Simulation summary

Pb-doped m-ZrO$_2$ (P21/c), 3.12 cat% Pb, with 1.56% compensating O vacancies, stress-free, one quasi-random Zr31PbO63 cell by DFT (LDA) (remark: not checked against measurements) => smallest pseudocubic lattice constant 5.075 angstrom, b$_{pc}$ (a$_{pc}$ ≤ b$_{pc}$ ≤ c$_{pc}$) 5.203 angstrom, longest pseudocubic lattice parameter 5.235 angstrom
tetragonal P42/nmc phase of HfO$_2$ with Gd (6.25% of cation sites) and Si (3.12% of cation sites), charge-balanced by vacancies on 1.56% of the O sublattice, stress-free, one quasi-random Hf29Gd2SiO63 cell by DFT-PBEsol (remark: not checked against measurements) => smallest pseudocubic lattice constant 5.070 angstrom, b$_{pc}$ (a$_{pc}$ ≤ b$_{pc}$ ≤ c$_{pc}$) 5.070 angstrom, longest pseudocubic lattice parameter 5.139 angstrom
tetragonal P42/nmc HfO$_2$ with Sc substituting 12.5% of the cation sites and charge-compensating vacancies on 3.12% of the O sites, clamped to the polar phase's (111) plane at 0% biaxial strain, in its own lowest orientation, one quasi-random Hf28Sc4O62 cell by r²SCAN+rVV10 (remark: not checked against measurements; the tetragonal cell is distorted, and is tetragonal only on average) => smallest pseudocubic lattice constant 5.061 angstrom, b$_{pc}$ (a$_{pc}$ ≤ b$_{pc}$ ≤ c$_{pc}$) 5.064 angstrom, longest pseudocubic lattice parameter 5.145 angstrom
antipolar orthorhombic (Pbca) ZrO2 with La on 18.8% of the cation sites and compensating vacancies on 4.69% of the O sites, stress-free, one quasi-random Zr26La6O61 cell by DFT (r2SCAN) (remark: not checked against measurements) => smallest pseudocubic lattice constant 5.186 angstrom, b$_{pc}$ (a$_{pc}$ ≤ b$_{pc}$ ≤ c$_{pc}$) 5.216 angstrom, longest pseudocubic lattice parameter 5.321 angstrom
cerium-doped tetragonal ZrO$_2$ (P42/nmc) at 12.5% cation substitution, dopants stacked in consecutive adjacent cation planes normal to the polar structure's c axis, stress-free, Zr28Ce4O64 cell by DFT (r2SCAN) => smallest pseudocubic lattice constant 5.138 angstrom, b$_{pc}$ (a$_{pc}$ ≤ b$_{pc}$ ≤ c$_{pc}$) 5.143 angstrom, longest pseudocubic lattice parameter 5.261 angstrom
Lu,Nb co-doped antipolar orthorhombic Pbca ZrO$_2$ with 12.5% Lu and 12.5% Nb on the cation sites, stress-free, one quasi-random Zr24Lu4Nb4O64 cell by DFT (LDA) (remark: not checked against measurements) => smallest pseudocubic lattice constant 4.981 angstrom, b$_{pc}$ (a$_{pc}$ ≤ b$_{pc}$ ≤ c$_{pc}$) 5.033 angstrom, longest pseudocubic lattice parameter 5.204 angstrom
antipolar o-ZrO$_2$ (Pbca) containing 12.5% Al and 6.25% Ti on a cation basis plus compensating V_O on 3.12% of the O sublattice, stress-free, one quasi-random Zr26Al4Ti2O62 cell by DFT (r2SCAN) (remark: not checked against measurements) => smallest pseudocubic lattice constant 5.008 angstrom, b$_{pc}$ (a$_{pc}$ ≤ b$_{pc}$ ≤ c$_{pc}$) 5.058 angstrom, longest pseudocubic lattice parameter 5.193 angstrom
Ga-doped m-Hf$_{0.5}$Zr$_{0.5}$O$_2$ (P21/c), 12.5 cat% Ga, with 3.12% compensating O vacancies, clamped to the polar phase's (001) plane at -2% biaxial strain, in its own lowest orientation, one quasi-random Hf14Zr14Ga4O62 cell by DFT-PBEsol (remark: not checked against measurements) => smallest pseudocubic lattice constant 4.913 angstrom, b$_{pc}$ (a$_{pc}$ ≤ b$_{pc}$ ≤ c$_{pc}$) 5.139 angstrom, longest pseudocubic lattice parameter 5.346 angstrom
non-polar orthorhombic (Pbcn) HfO2 with Ca on 3.12% of the cation sites, compensating vacancies on 1.56% of the O sites and uncompensated vacancies on 1.56% of the O sites, stress-free, one quasi-random Hf31CaO62 cell by DFT-PBEsol (remark: not checked against measurements) => smallest pseudocubic lattice constant 4.920 angstrom, b$_{pc}$ (a$_{pc}$ ≤ b$_{pc}$ ≤ c$_{pc}$) 5.198 angstrom, longest pseudocubic lattice parameter 5.692 angstrom
tetragonal P42/nmc Hf$_{0.5}$Zr$_{0.5}$O$_2$ with Ga substituting 6.25% of the cation sites and charge-compensating vacancies on 1.56% of the O sites, clamped to the polar phase's (001) plane at -2% biaxial strain, in its own lowest orientation, one quasi-random Hf15Zr15Ga2O63 cell by DFT (r2SCAN) (remark: not checked against measurements; the tetragonal cell is distorted, and is tetragonal only on average) => smallest pseudocubic lattice constant 4.937 angstrom, b$_{pc}$ (a$_{pc}$ ≤ b$_{pc}$ ≤ c$_{pc}$) 5.158 angstrom, longest pseudocubic lattice parameter 5.241 angstrom
monoclinic (P21/c) Hf0.5Zr0.5O2, clamped to the polar phase's (011) plane at +3% biaxial strain, in its own lowest orientation, one quasi-random Hf16Zr16O64 cell by DFT-PBEsol (remark: not checked against measurements) => smallest pseudocubic lattice constant 4.904 angstrom, b$_{pc}$ (a$_{pc}$ ≤ b$_{pc}$ ≤ c$_{pc}$) 5.052 angstrom, longest pseudocubic lattice parameter 5.400 angstrom
P21/c-phase Hf$_{0.5}$Zr$_{0.5}$O$_2$ with 6.25% of cation sites La, 6.25% of cation sites Al and 3.12% of O sites vacant to compensate charge, stress-free, one quasi-random Hf14Zr14La2Al2O62 cell by DFT (r2SCAN) (remark: not checked against measurements) => smallest pseudocubic lattice constant 5.137 angstrom, b$_{pc}$ (a$_{pc}$ ≤ b$_{pc}$ ≤ c$_{pc}$) 5.207 angstrom, longest pseudocubic lattice parameter 5.311 angstrom
tetragonal P42/nmc HfO$_2$ with Cd substituting 9.38% of the cation sites and charge-compensating vacancies on 4.69% of the O sites, stress-free, one quasi-random Hf29Cd3O61 cell by r²SCAN+rVV10 (remark: not checked against measurements; the tetragonal cell is distorted, and is tetragonal only on average) => smallest pseudocubic lattice constant 5.087 angstrom, b$_{pc}$ (a$_{pc}$ ≤ b$_{pc}$ ≤ c$_{pc}$) 5.087 angstrom, longest pseudocubic lattice parameter 5.130 angstrom
antipolar orthorhombic (Pbca) Hf0.5Zr0.5O2 with Si on 6.25% of the cation sites, clamped to the polar phase's (111) plane at +3% biaxial strain, in its own lowest orientation, one quasi-random Hf15Zr15Si2O64 cell by r²SCAN+rVV10 (remark: not checked against measurements) => smallest pseudocubic lattice constant 5.087 angstrom, b$_{pc}$ (a$_{pc}$ ≤ b$_{pc}$ ≤ c$_{pc}$) 5.117 angstrom, longest pseudocubic lattice parameter 5.278 angstrom
tetragonal P42/nmc Hf$_{0.5}$Zr$_{0.5}$O$_2$ with Zn substituting 3.12% of the cation sites and charge-compensating vacancies on 1.56% of the O sites, clamped to the polar phase's (001) plane at 0% biaxial strain, in its own lowest orientation, one quasi-random Zr16Hf15ZnO63 cell by DFT-PBEsol (remark: not checked against measurements) => smallest pseudocubic lattice constant 5.033 angstrom, b$_{pc}$ (a$_{pc}$ ≤ b$_{pc}$ ≤ c$_{pc}$) 5.062 angstrom, longest pseudocubic lattice parameter 5.236 angstrom
P42/nmc Hf$_{0.5}$Zr$_{0.5}$O$_2$ containing 6.25 cation% Sc, compensating O vacancies on 1.56% and further uncompensated O vacancies on 1.56% of the O sites, stress-free, one quasi-random Hf15Zr15Sc2O62 cell by DFT (LDA) (remark: not checked against measurements) => smallest pseudocubic lattice constant 5.012 angstrom, b$_{pc}$ (a$_{pc}$ ≤ b$_{pc}$ ≤ c$_{pc}$) 5.015 angstrom, longest pseudocubic lattice parameter 5.084 angstrom
antipolar orthorhombic Pbca Hf$_{0.5}$Zr$_{0.5}$O$_2$ with a gadolinium cation fraction of 6.25% and a compensating oxygen-vacancy concentration of 1.56% of O sites, clamped to the polar phase's (001) plane at +3% biaxial strain, in its own lowest orientation, one quasi-random Hf15Zr15Gd2O63 cell by DFT (r2SCAN) (remark: not checked against measurements) => smallest pseudocubic lattice constant 4.931 angstrom, b$_{pc}$ (a$_{pc}$ ≤ b$_{pc}$ ≤ c$_{pc}$) 5.222 angstrom, longest pseudocubic lattice parameter 5.443 angstrom
antipolar orthorhombic Pbca Hf$_{0.5}$Zr$_{0.5}$O$_2$ with an ytterbium cation fraction of 6.25% and a compensating oxygen-vacancy concentration of 1.56% of O sites, stress-free, one quasi-random Hf15Zr15Yb2O63 cell by DFT (r2SCAN) (remark: not checked against measurements) => smallest pseudocubic lattice constant 5.039 angstrom, b$_{pc}$ (a$_{pc}$ ≤ b$_{pc}$ ≤ c$_{pc}$) 5.104 angstrom, longest pseudocubic lattice parameter 5.258 angstrom
tetragonal P42/nmc ZrO$_2$ with Mg substituting 3.12% of the cation sites and charge-compensating vacancies on 1.56% of the O sites, clamped to the polar phase's (001) plane at 0% biaxial strain, in its own lowest orientation, one quasi-random Zr31MgO63 cell by r²SCAN+rVV10 (remark: not checked against measurements) => smallest pseudocubic lattice constant 5.059 angstrom, b$_{pc}$ (a$_{pc}$ ≤ b$_{pc}$ ≤ c$_{pc}$) 5.076 angstrom, longest pseudocubic lattice parameter 5.261 angstrom
nonpolar orthorhombic Pbcn polymorph of Hf$_{0.5}$Zr$_{0.5}$O$_2$ at an Ge cation fraction of 18.8%, stress-free, one quasi-random Hf13Zr13Ge6O64 cell by DFT (r2SCAN) (remark: not checked against measurements) => smallest pseudocubic lattice constant 4.874 angstrom, b$_{pc}$ (a$_{pc}$ ≤ b$_{pc}$ ≤ c$_{pc}$) 5.116 angstrom, longest pseudocubic lattice parameter 5.580 angstrom
Mg-doped m-Hf$_{0.5}$Zr$_{0.5}$O$_2$ (P21/c), 3.12 cat% Mg, with 1.56% compensating O vacancies, clamped to the polar phase's (001) plane at -3% biaxial strain, in its own lowest orientation, one quasi-random Zr16Hf15MgO63 cell by r²SCAN+rVV10 (remark: not checked against measurements) => smallest pseudocubic lattice constant 4.887 angstrom, b$_{pc}$ (a$_{pc}$ ≤ b$_{pc}$ ≤ c$_{pc}$) 5.084 angstrom, longest pseudocubic lattice parameter 5.396 angstrom
tetragonal (P42/nmc) ZrO2 with Gd on 12.5% of the cation sites and Ta on 12.5% of the cation sites, stress-free, one quasi-random Zr24Gd4Ta4O64 cell by DFT (LDA) (remark: not checked against measurements) => smallest pseudocubic lattice constant 5.069 angstrom, b$_{pc}$ (a$_{pc}$ ≤ b$_{pc}$ ≤ c$_{pc}$) 5.084 angstrom, longest pseudocubic lattice parameter 5.125 angstrom
antipolar orthorhombic Pbca ZrO$_2$ with a gadolinium cation fraction of 6.25% and a compensating oxygen-vacancy concentration of 1.56% of O sites, clamped to the polar phase's (111) plane at +1% biaxial strain, in its own lowest orientation, one quasi-random Zr30Gd2O63 cell by DFT (LDA) (remark: not checked against measurements) => smallest pseudocubic lattice constant 5.037 angstrom, b$_{pc}$ (a$_{pc}$ ≤ b$_{pc}$ ≤ c$_{pc}$) 5.084 angstrom, longest pseudocubic lattice parameter 5.236 angstrom
tetragonal P42/nmc Hf$_{0.5}$Zr$_{0.5}$O$_2$ with Gd substituting 12.5% of the cation sites and charge-compensating vacancies on 3.12% of the O sites, clamped to the polar phase's (111) plane at 0% biaxial strain, in its own lowest orientation, one quasi-random Hf14Zr14Gd4O62 cell by DFT-PBEsol (remark: not checked against measurements; the tetragonal cell is distorted, and is tetragonal only on average; nearer to cubic than to tetragonal) => smallest pseudocubic lattice constant 5.125 angstrom, b$_{pc}$ (a$_{pc}$ ≤ b$_{pc}$ ≤ c$_{pc}$) 5.133 angstrom, longest pseudocubic lattice parameter 5.150 angstrom